{"compound": "Y4CoN5", "space_group": "Immm, orthorhombic", "method": "r2SCAN", "K0 [GPa]": 178}